1. monoclinic Li₂PbGeSe₂S₂ (C2): HSE calculated Eg 2.5 eV
2. monoclinic BaLaF₅ (C2/c): HSE calculated Eg 9.3 eV
3. tetragonal NbRuRh₂H (P4/mmm): HSE calculated Eg 0.0 eV
4. monoclinic K₂DyHoO₄ (P2/m): HSE (remark: 4f levels left out) calculated Eg 5.5 eV
5. tetragonal CaAu₆Al (P4/mmm): r²SCAN calculated Eg 0.0 eV
6. monoclinic V₃CSe₃ (P2₁/m): HSE calculated Eg 0.1 eV
7. cubic Cs₂AgCrCl₆: HSE calculated Eg 2.9 eV
8. Zn3Mo2O9 (P21/m): HSE calculated Eg 4.5 eV
9. rhombohedral Sc₄CoPd₂Ag (R3̄m): r²SCAN calculated Eg 0.0 eV
10. TlEuI3 (Cmcm): HSE calculated Eg 2.9 eV
11. orthorhombic Ca₂Cu₃O₅ (Immm): HSE calculated Eg 2.6 eV
12. Ta2TeSe2 (C2/m): HSE calculated Eg 0.0 eV
13. orthorhombic InGaSe₃ (Cmc2₁): r2SCAN+rVV10 calculated Eg 1.4 eV
14. orthorhombic La₂Au₃Sb (Pmm2): HSE calculated Eg 0.0 eV
15. monoclinic Na₃Tb₂DyTe₆ (C2/m): HSE (remark: 4f levels left out) calculated Eg 1.8 eV
16. monoclinic Sr₂FeNpO₆ (P2₁/c): HSE calculated Eg 1.7 eV
17. CuFe2O4 (P4122): HSE calculated Eg 3.0 eV
18. triclinic CsTiPS₅ (P1̄): r2SCAN+rVV10 calculated Eg 1.4 eV
19. Ti4O3F9 (C2): HSE calculated Eg 0.9 eV
20. LaIrPdSi2 (I-4m2): HSE calculated Eg 0.0 eV
21. tetragonal AuAlSe₂ (I4̄2m): HSE calculated Eg 2.8 eV
22. Rb2AuBr2Cl2 (P-1): r2SCAN+rVV10 calculated Eg 0.7 eV
23. CaCo2Si2 (I4/mmm): HSE calculated Eg 0.0 eV
24. monoclinic Rb₄SnO₃ (Cc): HSE calculated Eg 2.7 eV
25. triclinic CsMnSeBr₆ (P1): HSE calculated Eg 1.2 eV
26. rhombohedral Sc₂AlCrS₆ (R3): HSE calculated Eg 2.0 eV
27. triclinic C₂₀H₁₇GeN (P1̄): HSE calculated Eg 4.9 eV
28. CoPd4Pt (C2/m): r²SCAN calculated Eg 0.0 eV
29. monoclinic Ti₂CoRhAs₂ (Pm): r²SCAN calculated Eg 1.0 eV
30. orthorhombic Ti₂GeO₆ (Ibam): HSE calculated Eg 5.7 eV
31. orthorhombic SrCuCmS₃ (Cmcm): HSE calculated Eg 2.3 eV
32. Ca2MgV2O8·2H2O (P-1): r²SCAN calculated Eg 4.1 eV